Computed values

- K2GeF6 [P-3m1], -1% uniaxial strain along [0001]: HSE06@PBE calculated band gap 8.47 eV
- niobium cobalt indium sulfide Nb2CoInS2 [No. 6], +1.5% (001) biaxial strain: DFT-LDA density of states within about 0.2 eV of the Fermi level 0.526 states/eV per atom
- palladium antimonide Pd3Sb [No. 82]: DFT-LDA volume 16.2 Å³ per atom
- indium gallium aluminum nitride InGa6AlN8 [No. 111]: DFT (PBE) lattice constant a 4.593 Å, lattice constant c 9.169 Å, density 5.771 g/cm³, mean distance to the nearest neighbour 1.964 Å, shortest distance from N to its first shell of neighbours 1.909 Å, longest distance from N to its first shell of neighbours 2.134 Å
- silver yttrium sulfide AgYS2 [No. 166], at the lattice parameters of KYS2: DFT (PBE) hole mass (harmonic mean over directions) 0.519 m_e
- TiOCl (titanium(III) oxychloride), sheet, at the lattice parameters of VOCl: DFT (PBEsol) work function 5.19 eV
- I1 Se8 V2 [No. 97]: PET-OMat-S (machine-learned potential) energy of formation -0.44 eV per atom
- TiTaRuCo [P4mm]: PET-OMat-S (machine-learned potential) shear modulus (Hill average) 74.47 GPa, Young's modulus (Hill average) 198.8 GPa, elastic constant C11 300.3 GPa, elastic constant C12 132.8 GPa, elastic constant C13 165.2 GPa, elastic constant C33 282.4 GPa
- Br2 Cd3 Cl2 F2 [No. 69]: CHGNet 0.3.0 (machine-learned potential) volume 30.2 Å³ per atom
- Ge4 Si3 Zr1 [No. 8]: PBE+rVV10L (remark: doubtful: it includes the strain energy of another functional's geometry) energy of formation -0.06 eV per atom
- C1 N1 Zr3 [No. 148], -2% (0001) biaxial strain: DFT (PBEsol) volume 14.2 Å³ per atom
- tin molybdenum sulfide SnMoS4 [No. 187], under uniaxial strain of +3% in the [0001] direction: PBE+D3(BJ) (remark: without LO-TO splitting) top optical phonon 427 cm⁻¹
- titanium chromium sulfide TiCr3S6 [No. 146]: r2SCAN meta-GGA (remark: doubtful) energy of formation -1.16 eV per atom
- Co5 Ge3 Ni3 Si1 [No. 156], at a pressure of 12 GPa: DFT (PBEsol) density of states within about 0.4 eV of the Fermi level 0.788 states/eV per atom, spin polarisation near the Fermi level -6.24 %, largest spin moment on one atom 0.284 μB
- Al3 As5 Ga3 Sb1 [No. 8], -1% (001) biaxial strain: PBE+D3(BJ) mean electron mass 0.07 electron masses
- thallium gallium aluminum arsenide TlGa3AlAs5 [No. 160], at the lattice parameters of TlGa3AlP5: SCAN calculated smallest direct gap 0.197 eV
- MoCoB [Pnma], +1% biaxial strain in the (010) plane, other dimensions held: LAK density of states within about 0.4 eV of the Fermi level 0.480 states/eV per atom
- Ge3Si2C [Imm2]: DFT-LDA longest distance from C to its first shell of neighbours 1.874 Å
- intermetallic W3Mn3Pt2 [No. 187], (11-20) plane strained biaxially by +3%, remaining dimensions unchanged: DFT-LDA density of states within about 0.2 eV of the Fermi level 0.982 states/eV per atom
- RbGeI3 (rubidium germanium iodide) [No. 221]: DFT (PBEsol) Poisson's ratio (Hill average) 0.265, longitudinal speed of sound in a polycrystal 2.879 km/s, transverse speed of sound in a polycrystal 1.629 km/s, elastic Debye temperature 157.7 K
- Fe2Pt3PdNi2 [Pmm2], -1.6% uniaxial strain along [001]: EAM (force field) volume 12.8 Å³ per atom
- hafnium tungsten oxide HfWO5 [No. 107]: DFT (PBE) volume 19.6 Å³ per atom
- Br1 Cl1 Tl2 [No. 227]: TPSS (remark: doubtful: it includes the strain energy of another functional's geometry) energy relative to the R-3m order 0.159 meV/atom
- tantalum niobium nitride TaNb2N3 [No. 164]: SevenNet-0 (machine-learned potential) volume 11.2 Å³ per atom
- C4 Si2 Ta1 W1 [No. 156], -2.4% (0001) biaxial strain: SCAN density of states within about 0.2 eV of the Fermi level 0.389 states/eV per atom
- tantalum niobium vanadium nitride TaNb3VN5 [No. 8], -1.2% (001) biaxial strain: PET-OMat-S (machine-learned potential) energy relative to the unstrained cell 6.788 meV/atom, mean in-plane stress, positive in tension -8.524 GPa
- Cu2AsBr [P3m1]: PET-OMat-S (machine-learned potential) elastic constant C44 8.76 GPa, Poisson's ratio (Hill average) 0.408, longitudinal speed of sound in a polycrystal 3.402 km/s, transverse speed of sound in a polycrystal 1.341 km/s, elastic Debye temperature 163.9 K
- rock-salt lead selenide: r2SCAN meta-GGA calculated smallest direct gap 0.672 eV [measured: smallest direct gap 0.29 eV (rocksalt, 300 K, direct)]
- bcc molybdenum: DFT (PBEsol) elastic constant C44 105.2 GPa [measured: C44 110 GPa (bcc)]
- mercury chromium oxide Hg2CrO4, sheet, at the lattice parameters of Hg2MoO4: DFT (PBE) (remark: doubtful) ionization potential 7.37 eV
- Ga2S2Te [I41md], +1.6% biaxial strain in the (001) plane: DFT (PBEsol) lattice constant a 7.169 Å, lattice constant c 10.01 Å, density 4.276 g/cm³, mean distance to the nearest neighbour 2.349 Å, shortest distance from S to its first shell of neighbours 2.293 Å, longest distance from S to its first shell of neighbours 2.348 Å
- rock-salt strontium sulfide, at a pressure of 1.5 GPa: DFT-LDA calculated smallest direct gap 2.714 eV [measured: SrS (NaCl type, Fm-3m) at ambient pressure: smallest direct gap 4.83 eV (single crystal, 2 K, direct gap at X point)]